{"compound": "polar orthorhombic (Pca21) HfO2", "system": "(001) film at +2% biaxial strain, uniform polarization reversal with the polar and spacer layers swapping roles", "method": "DFT (PBEsol)", "remark": "not checked against measurements", "switching barrier E_b [meV per formula unit]": 27.9, "half the switched polarization along c [μC/cm2]": 47.1}
{"compound": "wurtzite AlN containing 16.7 at.% erbium relative to total cations", "system": "σ = 0, Al40Er8N48 SQS (one configuration), homogeneous P reversal, wurtzite → h-BN-like → inverted wurtzite", "method": "DFT (PBEsol)", "remark": "not checked against measurements", "switching barrier E_b [meV per formula unit]": 186.7, "end-point energy difference of the switching path (final minus initial) at fixed dopant arrangement [meV per formula unit]": 3.8, "half the switched polarization along c [μC/cm2]": 119.8}
{"compound": "polar Pca2₁ HfO2 containing Mg on 3.12% of cation sites together with compensating O-site vacancies on 1.56% of O sites", "system": "(111) film, 0% biaxial strain, one Hf31MgO63 SQS, lowest-barrier unconstrained switching path found, 32 f.u.", "method": "DFT (LDA)", "remark": "not checked against measurements", "switching barrier E_b [meV per formula unit]": 45.7}
{"compound": "polar Pca2₁ Hf0.5Zr0.5O2 containing Ga on 6.25% of cation sites together with compensating O-site vacancies on 1.56% of O sites", "system": "(111)-oriented film at -1% epitaxial strain, biaxial, one Hf15Zr15Ga2O63 special quasirandom structure, uniform switching through the Pbcm phase, oxygen ions passing through the cation planes", "method": "DFT (LDA)", "remark": "not checked against measurements", "switching barrier E_b [meV per formula unit]": 129.7, "end-point energy difference of the switching path (final minus initial) at fixed dopant arrangement [meV per formula unit]": 5.8, "half the switched polarization along c [μC/cm2]": 70.5}